DFT results

Crystal, Case, Functional, Remark, Binding energy offset of the titanium 2p3/2 photoemission peak from the substrate's own peak [eV]
"hydroxylated anatase TiO2(001), with 4.7 terminal OH per nm²", "surface Ti atom (bonded to 6 O; 1.5 Å below the adsorbate-free surface's top heavy atom) beside intact adsorbed ClF3, coverage 0.78 per nm²", HSE06 ΔSCF on r²SCAN+rVV10 geometries, "its lab check passed, but had no case like this; the real surface's full reconstruction is left out; partly dissociated, with a bond stretched by over 18%; less sure for a transition metal in a compound", -0.11
clean (001) face of TiSi2 in the C54 structure, "surface Ti atom (bonded to 7 Si, and to F of the adsorbate; 0.1 Å above the adsorbate-free surface's top heavy atom) beside reacted SF4 (split into S (on Si and Ti), 3 × F (on Ti) and F (on Si and Ti)), adsorption density 0.64 nm⁻²", RPBE ΔSCF on r²SCAN+rVV10 geometries, "its lab check passed, but had no case like this; the thin slab distorts; the surface is metastable, as it has a lower form; other products may be lower", 1.08